- higher manganese silicide Mn4Si7, neutral Mn vacancy (VMn), 4i, frac. coords. 0 0.5 0.31, μ_Mn at the Mn-rich limit: r²SCAN formation energy before geometry optimization 3.01 eV, net moment change 3 μ_B
- AlYC (space group Cmcm, No. 63), neutral C vacancy (VC), C-rich chemical potentials: r2SCAN+rVV10 formation energy before geometry optimization 1.84 eV
- K6CuSi2O8 (space group P-1), neutral K vacancy, site 2i at 0.35 0.67 0.33, K-rich: r²SCAN formation energy before geometry optimization 3.62 eV, net moment change 1 μ_B
- BaAlF5 (space group P212121), neutral Al vacancy, Al-rich: r²SCAN formation energy before geometry optimization 18.69 eV, net moment change 1 μ_B
- YAsSe (space group Pnma, No. 62), neutral Y vacancy (VY), Y-rich chemical potentials: r²SCAN formation energy before geometry optimization 7.70 eV, net moment change 0.0 μ_B
- BiY2O2 (space group I4/mmm, No. 139), neutral Bi vacancy (VBi), Bi-rich chemical potentials: r²SCAN formation energy before geometry optimization 1.60 eV
- MgZnSe2 (space group I-42d), neutral Se vacancy, Se-rich: r2SCAN+rVV10 formation energy before geometry optimization 4.73 eV, net moment change 0.0 μ_B
- A15 Nb3Ga (space group Pm-3n), neutral Ga vacancy, Ga-rich: r²SCAN (remark: ends as Nb on Ga's site beside a vacancy of Nb) formation energy before geometry optimization 3.97 eV, net moment change 0.0 μ_B
- Zn2Ir2La (space group P4/mmm, No. 123), neutral La vacancy (VLa), La-rich chemical potentials: r²SCAN formation energy before geometry optimization 5.47 eV, net moment change 0.0 μ_B
- Al20Ti2La (space group Fd-3m, No. 227), neutral Al vacancy (VAl), 16c site (0, 0, 0), under Al-rich conditions: r²SCAN formation energy before geometry optimization 0.71 eV, net moment change 0.0 μ_B
- KRbS (space group Pnma, No. 62), neutral K vacancy (VK), K-rich chemical potentials: r2SCAN+rVV10 formation energy before geometry optimization 3.31 eV
- ilmenite-type ZnGeO3 (space group R-3), neutral Zn vacancy, Zn-rich: r²SCAN formation energy before geometry optimization 7.29 eV, net moment change 1.9 μ_B